Computed values

Ir (No. 225), freestanding 1.11-nm-thick (111)-oriented thin film, 5-atomic-layer slab, ordered H adsorption on the top side at a coverage of 7.8 × 10¹⁴ atoms/cm², conduction along [10-1] at 300 K; r2SCAN (remark: not checked against measurements; for the clean film: its moments are unsure); ballistic conductance relative to the clean film along the same crystal direction: 0.802
Rh (Fm-3m), free-standing 1.76 nm thick (111) film, 8 atomic layers, with 8 F atoms/nm² adsorbed in an ordered layer on the top face, 300 K, current along [10-1]; RPBE on rescaled r2SCAN geometries (remark: not checked against measurements; for the clean film: the relaxation wasn't fully converged; for the clean film: functionals differ widely on its moments); ballistic conductance relative to the clean film along the same crystal direction: 0.891